{"formula": "Ga₂Cs₂As₂O", "sg": "C2/m", "xc": "DFT-r2SCAN", "volume [Å³/atom]": 26.7}